Relaxed structures from a DFT study of interstitial Ni at the Ga core of the Lomer edge dislocation in GaAs (F-43m)

They can include metastable forms and reference structures, such as a clean host or a free molecule. Learned potentials proposed many of the starting structures, and made any amorphous part.

The defect in the dipole's cell (As280Ga280Ni, charge +2, net moment 2 μB), relaxed in r2SCAN:
561
Lattice="19.9079 -20.1493 -2.0116 19.9108 20.1493 1.9971 0 0 16.0337" pbc="T T T"
Ga 19.958 -18 -0.007
As 22.051 -16.559 -0.009
As 18.079 -16.51 -0.009
Ga 24.434 -12.272 -0.008
Ga 20.444 -12.247 -0.008
Ga 16.549 -12.141 -0.007
Ga 12.637 -11.983 -0.005
As 26.511 -10.873 -0.009
As 18.533 -10.752 -0.008
As 22.453 -10.806 -0.009
As 10.616 -10.681 -0.004
As 14.639 -10.676 -0.006
Ga 8.636 -6.699 -0.001
Ga 12.616 -6.693 -0.006
Ga 16.507 -6.567 -0.007
Ga 20.371 -6.474 -0.008
Ga 24.378 -6.464 -0.009
Ga 28.468 -6.372 -0.01
Ga 32.58 -6.373 -0.011
As 10.618 -5.396 -0.003
As 6.721 -5.246 -0.002
As 14.507 -5.228 -0.006
As 18.355 -5.034 -0.007
As 22.317 -5.023 -0.008
As 26.356 -4.971 -0.01
As 34.693 -4.972 -0.011
As 30.525 -4.85 -0.01
Ni 6.986 -2.633 -0.001
Ga 11.855 -1.267 -0.003
Ga 9.411 -1.161 -0.003
Ga 1.545 -0.757 0
Ga 15.671 -0.821 -0.006
Ga 19.688 -0.743 -0.006
Ga 23.727 -0.699 -0.008
Ga 37.332 -0.697 -0.013
Ga 5.639 -0.645 -0.002
Ga 27.821 -0.621 -0.009
Ga 33.237 -0.62 -0.012
As 19.56 -19.402 1.995
Ga 18.295 -15.094 1.996
Ga 22.263 -15.135 1.997
As 20.331 -13.67 1.996
As 24.346 -13.725 1.997
As 16.478 -13.517 1.998
Ga 18.536 -9.361 1.998
Ga 22.457 -9.362 1.995
Ga 26.5 -9.384 1.995
Ga 30.524 -9.391 1.995
Ga 10.619 -9.342 1.999
Ga 14.633 -9.336 2
As 8.6 -8.034 2.004
As 12.624 -8.021 2.004
As 16.58 -7.932 1.998
As 20.471 -7.896 1.996
As 24.463 -7.923 1.995
As 28.511 -7.868 1.995
Ga 10.586 -4.047 1.975
Ga 14.384 -3.87 1.997
Ga 18.155 -3.624 1.997
Ga 22.128 -3.594 1.996
Ga 26.221 -3.517 1.995
Ga 34.833 -3.518 1.993
Ga 30.526 -3.358 1.994
As 8.74 -2.526 1.973
As 12.415 -2.537 2.001
As 5.149 -2.22 1.967
As 16.098 -2.212 1.998
As 20.041 -2.146 1.998
As 24.055 -2.115 1.996
As 37.001 -2.115 1.991
As 28.224 -2.022 1.995
As 32.832 -2.021 1.992
Ga 13.044 1.915 2.005
Ga 8.238 2.002 2.027
Ga 4.073 2.121 2.015
Ga 17.172 2.097 1.999
Ga 21.188 2.143 1.998
Ga 25.13 2.202 1.997
Ga 35.929 2.207 1.99
Ga 28.795 2.68 1.994
Ga 32.262 2.681 1.993
As 10.636 3.15 2.01
As 6.252 3.497 2.008
As 14.986 3.467 2.001
As 19.093 3.58 2
As 23.067 3.633 1.998
As 26.771 3.93 1.995
As 34.286 3.932 1.992
As 30.528 4.278 1.994
Ga 8.601 7.737 2.004
Ga 12.631 7.732 2.002
Ga 16.701 7.862 2.001
Ga 20.691 7.89 1.999
Ga 24.589 7.996 1.997
Ga 28.51 8.163 1.995
As 10.617 9.255 2.002
As 14.629 9.271 2.001
As 18.682 9.331 2.001
As 22.603 9.385 1.998
As 26.499 9.461 1.997
Ga 24.611 13.572 1.998
Ga 16.757 13.679 2
Ga 20.747 13.654 1.999
As 18.818 15.122 1.998
As 22.764 15.095 1.997
Ga 6.812 -3.968 2.13
Ga 19.954 -18.002 4.001
As 22.051 -16.568 3.995
As 18.076 -16.51 4
Ga 24.433 -12.273 4.001
Ga 20.445 -12.249 4.001
Ga 16.55 -12.142 4.003
Ga 12.636 -11.982 4.003
As 26.51 -10.873 4
As 18.534 -10.753 4.002
As 22.452 -10.806 4
As 10.616 -10.679 4.005
As 14.639 -10.678 4.005
Ga 8.65 -6.713 4.017
Ga 12.591 -6.667 3.999
Ga 16.501 -6.564 4.001
Ga 20.369 -6.473 4
Ga 24.378 -6.463 3.999
Ga 28.468 -6.371 3.998
Ga 32.581 -6.372 3.997
As 10.599 -5.354 3.999
As 14.501 -5.224 4.004
As 18.353 -5.034 4.001
As 22.316 -5.023 4
As 26.355 -4.97 3.999
As 34.694 -4.972 3.997
As 30.525 -4.85 3.998
Ga 11.822 -1.252 3.995
Ga 9.379 -1.209 4.005
Ga 5.587 -0.808 3.999
Ga 15.669 -0.821 4.003
Ga 1.545 -0.74 4.009
Ga 19.687 -0.742 4.002
Ga 23.727 -0.699 4.001
Ga 37.326 -0.697 3.995
Ga 27.821 -0.621 3.999
Ga 33.235 -0.62 3.996
As 13.463 0.524 4.004
As 7.756 0.568 3.996
As 3.692 0.687 3.997
As 17.546 0.694 4.003
As 21.582 0.744 4.002
As 25.623 0.816 4.001
As 35.434 0.819 3.994
As 29.284 1.344 3.998
As 31.771 1.345 3.997
Ga 10.622 4.667 4.018
Ga 6.406 4.935 4.014
Ga 14.823 4.911 4.007
Ga 18.876 5.003 4.004
Ga 22.846 5.046 4.003
Ga 26.679 5.3 4
Ga 34.377 5.304 3.996
Ga 30.529 5.575 3.998
As 8.583 6.232 4.009
As 12.655 6.229 4.009
As 16.789 6.408 4.006
As 20.809 6.469 4.004
As 24.663 6.624 4.002
As 28.516 6.833 4
As 32.538 6.835 3.996
Ga 14.637 10.76 4.005
Ga 18.675 10.773 4.006
Ga 22.596 10.776 4.001
Ga 26.504 10.8 4.002
As 16.675 12.221 4.005
As 20.662 12.24 4.006
As 24.556 12.203 4
As 12.63 12.28 4.005
Ga 19.014 16.549 4.004
Ga 22.984 16.505 3.989
As 21.109 17.998 4.005
As 6.713 -5.301 4.09
As 19.555 -19.401 6.005
Ga 18.296 -15.095 6.005
Ga 22.266 -15.144 6.004
As 20.334 -13.676 6.004
As 24.348 -13.731 6.003
As 16.479 -13.518 6.007
Ga 18.533 -9.358 6.005
Ga 22.455 -9.36 6.003
Ga 26.5 -9.383 6.003
Ga 30.524 -9.39 6.002
Ga 10.624 -9.345 6.013
Ga 14.627 -9.327 6.005
As 8.608 -8.039 6.023
As 12.619 -8.009 6.005
As 16.577 -7.929 6.007
As 20.469 -7.894 6.004
As 24.462 -7.922 6.003
As 28.511 -7.867 6.002
Ga 10.6 -4.029 6.01
Ga 6.831 -3.852 6.038
Ga 14.382 -3.859 6.004
Ga 18.159 -3.623 6.005
Ga 22.13 -3.594 6.004
Ga 26.221 -3.517 6.003
Ga 34.829 -3.518 6.001
Ga 30.525 -3.358 6.002
As 8.779 -2.507 6.001
As 12.426 -2.515 6.007
As 5.112 -2.205 6.001
As 16.106 -2.21 6.007
As 20.045 -2.145 6.006
As 24.057 -2.115 6.005
As 36.992 -2.114 5.999
As 28.223 -2.021 6.003
As 32.829 -2.021 6.001
Ga 8.195 1.933 6.019
Ga 13.035 1.913 6.009
Ga 4.065 2.098 6.008
Ga 17.17 2.096 6.007
Ga 21.187 2.143 6.006
Ga 25.129 2.202 6.005
Ga 35.927 2.206 5.998
Ga 28.794 2.68 6.002
Ga 32.261 2.681 6.001
As 10.616 3.122 6.011
As 6.245 3.477 6.01
As 14.983 3.463 6.009
As 19.092 3.579 6.008
As 23.066 3.633 6.007
As 26.77 3.93 6.003
As 34.285 3.932 5.999
As 30.527 4.278 6.002
Ga 8.6 7.736 6.013
Ga 12.632 7.732 6.013
Ga 16.701 7.862 6.01
Ga 20.692 7.891 6.007
Ga 24.588 7.998 6.006
Ga 28.51 8.164 6.004
As 10.617 9.254 6.011
As 14.63 9.271 6.011
As 18.682 9.33 6.011
As 22.604 9.387 6.007
As 26.499 9.461 6.007
Ga 24.599 13.548 6.016
Ga 16.759 13.681 6.008
Ga 20.761 13.667 6.007
As 18.821 15.122 6.008
As 22.78 15.11 6.005
Ga 19.954 -18.002 8.01
As 22.051 -16.568 8.011
As 18.077 -16.511 8.009
Ga 24.432 -12.272 8.004
Ga 20.444 -12.248 8.007
Ga 16.547 -12.138 8.01
Ga 12.641 -11.987 8.012
As 26.51 -10.873 8.006
As 18.533 -10.752 8.008
As 22.452 -10.806 8.006
As 10.621 -10.688 8.013
As 14.637 -10.672 8.01
Ga 8.629 -6.683 8.015
Ga 12.595 -6.671 8.011
Ga 16.498 -6.558 8.01
Ga 20.369 -6.473 8.009
Ga 24.378 -6.463 8.007
Ga 28.468 -6.371 8.007
Ga 32.581 -6.372 8.006
As 10.606 -5.361 8.014
As 6.719 -5.238 8.015
As 14.498 -5.218 8.011
As 18.354 -5.033 8.01
As 22.316 -5.023 8.009
As 26.355 -4.97 8.007
As 34.693 -4.972 8.005
As 30.525 -4.849 8.006
Ga 9.392 -1.226 8.013
Ga 11.826 -1.235 8.013
Ga 5.549 -0.812 8.015
Ga 15.674 -0.82 8.011
Ga 1.538 -0.74 8.016
Ga 19.69 -0.742 8.01
Ga 23.728 -0.698 8.009
Ga 37.323 -0.696 8.004
Ga 27.821 -0.621 8.008
Ga 33.233 -0.62 8.005
As 7.746 0.539 8.014
As 13.475 0.529 8.014
As 3.675 0.699 8.015
As 17.551 0.695 8.012
As 21.584 0.745 8.01
As 25.623 0.817 8.01
As 35.431 0.82 8.003
As 29.284 1.344 8.007
As 31.77 1.345 8.006
Ga 10.614 4.653 8.014
Ga 6.406 4.923 8.014
Ga 14.82 4.909 8.014
Ga 18.874 5.001 8.011
Ga 22.845 5.046 8.011
Ga 26.679 5.3 8.008
Ga 34.378 5.303 8.004
Ga 30.529 5.575 8.006
As 8.581 6.226 8.014
As 12.649 6.223 8.014
As 16.787 6.406 8.014
As 20.807 6.468 8.011
As 24.662 6.624 8.009
As 28.517 6.833 8.007
As 32.539 6.834 8.003
Ga 14.639 10.762 8.013
Ga 18.678 10.778 8.013
Ga 22.592 10.772 8.015
Ga 26.506 10.803 8.011
As 16.676 12.222 8.013
As 20.665 12.246 8.012
As 24.549 12.195 8.022
As 12.63 12.281 8.013
Ga 22.973 16.525 8.009
Ga 19.007 16.554 8.012
As 21.091 18.004 8.009
As 19.56 -19.402 10.015
Ga 18.296 -15.094 10.013
Ga 22.263 -15.135 10.01
As 20.331 -13.67 10.012
As 24.346 -13.725 10.008
As 16.478 -13.517 10.013
Ga 18.534 -9.358 10.012
Ga 22.456 -9.361 10.011
Ga 26.5 -9.384 10.01
Ga 30.524 -9.391 10.009
Ga 10.624 -9.345 10.013
Ga 14.627 -9.327 10.016
As 8.609 -8.039 10.008
As 12.619 -8.01 10.018
As 16.577 -7.929 10.013
As 20.47 -7.895 10.013
As 24.462 -7.922 10.011
As 28.511 -7.867 10.01
Ga 10.599 -4.029 10.017
Ga 6.83 -3.852 9.993
Ga 14.382 -3.858 10.017
Ga 18.159 -3.623 10.014
Ga 22.13 -3.594 10.013
Ga 26.221 -3.517 10.011
Ga 34.829 -3.518 10.01
Ga 30.525 -3.358 10.011
As 8.779 -2.507 10.024
As 12.425 -2.516 10.019
As 5.112 -2.205 10.03
As 16.106 -2.21 10.015
As 20.045 -2.145 10.015
As 24.057 -2.115 10.013
As 36.992 -2.114 10.008
As 28.224 -2.021 10.012
As 32.829 -2.021 10.01
Ga 8.195 1.932 10.01
Ga 13.035 1.912 10.017
Ga 4.065 2.098 10.023
Ga 17.171 2.097 10.016
Ga 21.187 2.143 10.015
Ga 25.129 2.202 10.014
Ga 35.927 2.206 10.007
Ga 28.794 2.68 10.011
Ga 32.261 2.681 10.01
As 10.616 3.122 10.016
As 6.245 3.477 10.018
As 14.982 3.463 10.019
As 19.092 3.58 10.017
As 23.066 3.633 10.016
As 26.77 3.93 10.012
As 34.284 3.932 10.009
As 30.527 4.278 10.011
Ga 8.6 7.736 10.015
Ga 12.632 7.733 10.014
Ga 16.701 7.863 10.017
Ga 20.688 7.886 10.016
Ga 24.589 7.996 10.014
Ga 28.511 8.163 10.012
As 10.617 9.255 10.017
As 14.629 9.272 10.016
As 18.682 9.332 10.017
As 22.599 9.378 10.015
As 26.5 9.459 10.014
Ga 24.626 13.579 10.014
Ga 16.76 13.682 10.017
Ga 20.764 13.671 10.016
As 18.821 15.123 10.015
As 22.78 15.114 10.014
As 6.714 -5.3 11.94
Ga 19.958 -18 12.017
As 22.052 -16.559 12.016
As 18.079 -16.51 12.018
Ga 24.434 -12.272 12.014
Ga 20.444 -12.246 12.016
Ga 16.55 -12.142 12.017
Ga 12.636 -11.982 12.021
As 26.511 -10.873 12.014
As 18.533 -10.751 12.016
As 22.453 -10.806 12.015
As 10.616 -10.679 12.021
As 14.639 -10.678 12.016
Ga 8.649 -6.713 12.014
Ga 12.591 -6.667 12.024
Ga 16.501 -6.563 12.017
Ga 20.369 -6.473 12.017
Ga 24.378 -6.464 12.016
Ga 28.468 -6.372 12.015
Ga 32.581 -6.373 12.014
As 10.599 -5.354 12.028
As 14.5 -5.223 12.018
As 18.353 -5.034 12.018
As 22.316 -5.023 12.017
As 26.355 -4.971 12.015
As 34.694 -4.972 12.014
As 30.525 -4.85 12.014
Ga 11.822 -1.254 12.032
Ga 9.379 -1.211 12.022
Ga 5.587 -0.808 12.032
Ga 15.67 -0.821 12.018
Ga 1.545 -0.74 12.024
Ga 19.688 -0.742 12.019
Ga 23.727 -0.699 12.017
Ga 37.326 -0.697 12.012
Ga 27.821 -0.621 12.016
Ga 33.235 -0.619 12.014
As 13.464 0.522 12.022
As 7.757 0.568 12.032
As 3.692 0.687 12.034
As 17.547 0.694 12.021
As 21.583 0.744 12.019
As 25.623 0.816 12.018
As 35.434 0.82 12.012
As 29.284 1.344 12.015
As 31.771 1.345 12.014
Ga 10.622 4.667 12.01
Ga 6.406 4.934 12.014
Ga 14.823 4.911 12.02
Ga 18.876 5.002 12.022
Ga 22.846 5.046 12.02
Ga 26.679 5.3 12.017
Ga 34.377 5.303 12.014
Ga 30.529 5.575 12.015
As 8.583 6.232 12.019
As 12.655 6.229 12.018
As 16.789 6.408 12.021
As 20.808 6.468 12.022
As 24.663 6.624 12.019
As 28.517 6.833 12.017
As 32.539 6.834 12.015
Ga 14.638 10.761 12.021
Ga 18.678 10.778 12.021
Ga 22.592 10.772 12.015
Ga 26.506 10.803 12.016
As 16.675 12.222 12.02
As 20.665 12.246 12.019
As 24.549 12.195 12.006
As 12.63 12.281 12.021
Ga 22.973 16.526 12.02
Ga 19.007 16.554 12.019
As 21.091 18.004 12.018
Ga 6.811 -3.969 13.903
As 19.572 -19.403 14.022
Ga 18.296 -15.093 14.021
Ga 22.265 -15.133 14.02
As 20.331 -13.67 14.02
As 24.348 -13.725 14.019
As 16.478 -13.517 14.022
Ga 18.536 -9.36 14.021
Ga 22.457 -9.362 14.02
Ga 26.501 -9.384 14.019
Ga 30.524 -9.391 14.019
Ga 10.619 -9.342 14.027
Ga 14.633 -9.336 14.02
As 8.6 -8.034 14.027
As 12.624 -8.021 14.019
As 16.58 -7.932 14.021
As 20.471 -7.896 14.021
As 24.463 -7.923 14.02
As 28.511 -7.868 14.019
Ga 14.384 -3.87 14.024
Ga 18.155 -3.625 14.022
Ga 22.128 -3.594 14.021
Ga 26.221 -3.517 14.02
Ga 34.832 -3.518 14.018
Ga 30.526 -3.359 14.019
As 12.415 -2.538 14.028
As 16.098 -2.212 14.024
As 20.042 -2.146 14.023
As 24.056 -2.116 14.021
As 37 -2.115 14.016
As 28.224 -2.022 14.02
As 32.832 -2.021 14.018
Ga 13.044 1.915 14.021
Ga 8.238 2.002 14.001
Ga 4.073 2.121 14.017
Ga 17.172 2.097 14.024
Ga 21.188 2.143 14.023
Ga 25.129 2.202 14.022
Ga 35.929 2.206 14.016
Ga 28.795 2.68 14.02
Ga 32.262 2.681 14.018
As 10.636 3.15 14.017
As 6.252 3.497 14.02
As 14.986 3.467 14.026
As 19.093 3.58 14.026
As 23.067 3.633 14.024
As 26.771 3.929 14.021
As 34.286 3.932 14.018
As 30.528 4.278 14.019
Ga 8.601 7.737 14.024
Ga 12.631 7.732 14.024
Ga 16.702 7.863 14.025
Ga 20.693 7.891 14.025
Ga 24.589 7.998 14.022
Ga 28.51 8.165 14.02
As 10.617 9.255 14.025
As 14.629 9.271 14.025
As 18.682 9.331 14.024
As 22.604 9.388 14.023
As 26.5 9.462 14.02
Ga 24.599 13.548 14.012
Ga 16.759 13.68 14.025
Ga 20.761 13.667 14.024
As 18.82 15.122 14.022
As 22.78 15.111 14.023
Ga 10.585 -4.047 14.052
As 8.74 -2.525 14.053
As 5.149 -2.22 14.063
As 13.467 0.531 16.03
As 3.683 0.718 16.033
As 7.824 0.668 16.031
As 17.547 0.695 16.029
As 21.583 0.744 16.027
As 25.623 0.816 16.026
As 35.438 0.819 16.02
As 29.286 1.343 16.024
As 31.773 1.345 16.023
Ga 10.62 4.669 16.03
Ga 6.409 4.935 16.031
Ga 14.823 4.912 16.03
Ga 18.876 5.003 16.029
Ga 22.846 5.046 16.028
Ga 26.679 5.3 16.025
Ga 34.377 5.304 16.021
Ga 30.529 5.575 16.023
As 8.584 6.234 16.031
As 12.654 6.229 16.03
As 16.79 6.409 16.03
As 20.809 6.469 16.029
As 24.663 6.624 16.026
As 28.516 6.833 16.024
As 32.538 6.835 16.021
Ga 14.637 10.76 16.03
Ga 18.675 10.774 16.028
Ga 22.596 10.776 16.03
Ga 26.504 10.8 16.026
As 16.675 12.221 16.029
As 20.662 12.241 16.025
As 24.557 12.204 16.028
As 12.63 12.28 16.03
Ga 19.014 16.549 16.027
Ga 22.984 16.505 16.04
As 21.109 17.998 16.022
